Calculated properties

Calculations on the reaction [Fe(CH<sub>2</sub>N<sub>5</sub>)(H<sub>2</sub>O)<sub>5</sub>]⁺ + CH<sub>2</sub>N<sub>5</sub>⁻ ⇌ [Fe(CH<sub>2</sub>N<sub>5</sub>)<sub>2</sub>(H<sub>2</sub>O)<sub>4</sub>] + H<sub>2</sub>O in water (ligand, in any protonation state: 5-aminotetrazolate) with ωB97M-V/SMD//B3LYP-D4 with no outer waters (remark: this method missed its lab check; the method's mean absolute error on like measurements is 9.3 log units) yield a log₁₀ K<sub>bind</sub> (25 °C) of 4.5 and a standard molar Gibbs energy of reaction at 25 °C of -25.6 kJ/mol. With DFT (r2SCAN), we obtain for Tc<sub>Zr</sub> in m-ZrO<sub>2</sub> (spin state with total moment 1 μB for defect charge -2 and 2 μB for defect charge -3) (remark: the spin is unsure; a lower electronic state was found; one charge is never the lowest (negative U); one charge would lose its carrier to a band; such values missed their lab check) an E<sub>rel</sub> (q = -2, from the q = -3 geometry) of 1.67 eV. With DFT (r2SCAN), we obtain for an In atom (bonded to 6 O; to 5 O without the defect; 3.18 Å from the defect) at an O vacancy (charge +2; the missing O was bonded to 4 In; nearest metals In at 2.1 Å, In at 2.2 Å, In at 2.4 Å, In at 2.7 Å and In at 3.2 Å) in amorphous In-Ga oxide (In:Ga = 2:1) (remark: not checked against measurements; a learned potential made the glass; without the cell's charged background, about 0.2 eV higher per unit of positive charge; with the core hole its sign may differ) an In 1s binding energy shift in the initial-state approximation, relative to the In mean in the pristine film of -0.16 eV and a change in the atom's initial-state In 1s binding energy on introducing the defect of 0.00 eV. Calculations on an O atom (bonded to 1 In and 3 Zn; 3.33 Å from the defect) at an O vacancy (charge 0; the missing O was bonded to 3 In and 2 Zn; nearest metals Zn at 1.6 Å, In at 1.9 Å, In at 2.4 Å, Zn at 2.4 Å and In at 2.7 Å) in amorphous In-Zn-O with In:Zn = 1:2 with HSE06 on r²SCAN geometries (remark: such values missed their lab check; a learned potential made the glass; includes a lasting rearrangement of the glass) yield a ¹⁷O C_Q of -1.25 MHz. Calculations on an ordered monolayer of the phosphonic acid C6H6F9O3P (R-PO(OH)2 → RPO3H* + H*, R = 1H,1H,2H,2H-perfluorohexyl, H* on a surface anion) on clean AlN(10-10) surface (areal density 2.59 nm⁻², 2-molecule supercell) with r²SCAN+rVV10 on rev-vdW-DF2 geometries (remark: this kind of calculation missed its lab check; such changes were mostly too negative; protons moved, so the layer isn't quite the equation's product) yield a vacuum level shift ΔE<sub>vac</sub> on coating, excluding band bending of 2.29 eV. With hybrid DFT (HSE06), we obtain for the (Vac<sub>Cd</sub>–H<sub>i</sub>) defect complex in zinc-blende CdTe (space group F-43m) (ground-state structure at each charge state q) (remark: not checked against measurements) a shift of the defect formation energy on -1.5% hydrostatic volume change, q = -1, Fermi level pinned at the valence band maximum of -70 meV, a shift of the defect formation energy on +1.5% hydrostatic volume change, q = -1, Fermi level pinned at the valence band maximum of 51 meV, a change in defect formation energy at -2% biaxial strain in the (001) plane, most favorable orientation, charge state -1, Fermi level at the VBM of -132 meV, a change in defect formation energy at +2% biaxial strain in the (001) plane, most favorable orientation, charge state -1, Fermi level at the VBM of -54 meV, a strain-induced shift in formation energy for the lowest-energy defect orientation, uniaxial stress along [110], -1% strain, q = -1, E<sub>F</sub> = E<sub>VBM</sub> of -60 meV and a strain-induced shift in formation energy for the lowest-energy defect orientation, uniaxial stress along [110], +1% strain, q = -1, E<sub>F</sub> = E<sub>VBM</sub> of -15 meV. Calculations on the (Ba<sub>Hf</sub>–C<sub>O</sub>) defect complex in monoclinic HfO<sub>2</sub> (space group P2<sub>1</sub>/c) (charge +2, on the O site with 3 Hf at 2.04 to 2.14 Å, atom: C with 2 O at 1.30 to 1.33 Å and 2 Hf at 2.39 to 2.65 Å, part of the defect) with r²SCAN ΔSCF (remark: such values missed their lab check) yield an initial-state C 1s binding-energy shift with respect to the C interstitial with charge +4 of -2.76 eV. Calculations on the reaction Ru(CH2CHCH2)2(cod)* → Ru(CH2CHCH2)(CH2CCH2)(cod)* + H* on Ru(0001) precovered with 1.9 CH2CHCH2 per nm² (1.59 nm² cell, cod: 1,5-cyclooctadiene) with rev-vdW-DF2 (remark: this method missed its lab check on clean surfaces' barriers; any barrier to entering the layer is left out) yield an apparent activation barrier, referenced to the gas-phase reactant of -0.54 eV. Calculations on one impact of a neutral 25 eV Ar atom on α-cristobalite SiO<sub>2</sub>(101) with 2.4 trimethylsilyl ether groups/nm² and 2.4 OH/nm² (incident along the normal, on a line that passes 1.79 Å from H 0.4 Å above the top and 1.19 Å from H 0.1 Å below the top, slab at 0 K, depths below the host's highest atom, negative above it) with r²SCAN molecular dynamics (remark: the total energy wasn't well conserved; one trajectory, not a mean) yield a kinetic energy (KE) of the bombarding particle after 1.2 fs of 25.02 eV, a kinetic energy (KE) of the bombarding particle after 7.1 fs of 24.91 eV, a kinetic energy (KE) of the bombarding particle after 13 fs of 24.37 eV, a kinetic energy (KE) of the bombarding particle after 19 fs of 22.88 eV, a kinetic energy (KE) of the bombarding particle after 25.1 fs of 21.05 eV and a kinetic energy (KE) of the bombarding particle after 31.5 fs of 20.24 eV. Calculations on the second transition state in the aqueous cleavage of the Si-N bond of Si(OSiH3)3-NHSiH3 (a cluster model of silicon oxynitride) by OH⁻ with N(CH3)4⁺ (3 further explicit waters, etchant at 1 mol/L, its parts already together, associative path; at this point: Si-N breaks and 2 H transfers) with B3LYP-D4/C-PCM yield a length of the Si–N bond to the leaving group of 1.939 Å and an imaginary frequency (absolute value) of 916 cm-1. Calculations on Sr<sub>Si</sub> in zinc-blende Ge<sub>0.5</sub>Si<sub>0.5</sub> (ordered structure, neutral defect, Sr relaxed off-site, resembling an interstitial–vacancy pair) with r²SCAN + T-matrix and Boltzmann transport (remark: this method missed its lab check; rough, as its electronic state depends on the k-points; the real, disordered material conducts heat much less well; rough, as an atom is too loosely held to be harmonic; sensitive to a small gap between the defect's levels) yield a defect concentration at which κ<sub>latt</sub>(300 K) is 10% below its defect-free value of 1.1e+18 cm⁻³ and a defect concentration at which κ<sub>latt</sub>(300 K) is 50% below its defect-free value of 1.5e+19 cm⁻³. Calculations on an O atom (of a hydroxyl; neighbours In at 2.23 Å (which has 6 O), In at 2.24 Å (5 O), In at 2.35 Å (6 O); H at 1.027 Å; 1.03 Å from the defect) at interstitial H (charge -1; as a hydroxyl; nearest metals In at 2.3 Å, In at 2.4 Å, In at 2.7 Å, In at 2.9 Å and In at 2.9 Å) in amorphous In-Ga-O with In:Ga = 3:1 with HSE06 on r²SCAN geometries (remark: such values missed their lab check; a learned potential made the glass; metals trap two of the electrons, and in HSE06 such forms are almost never as stable as charge +1) yield a ¹⁷O C_Q of -3.02 MHz and a η<sub>Q</sub> of 0.39.